- monoclinic Cs2SiTeS2 (space group #12): r2SCAN+rVV10 E_form -1.2 eV per atom
- monoclinic Ga2In2Au7 (space group #12): r2SCAN E_form -0.2 eV per atom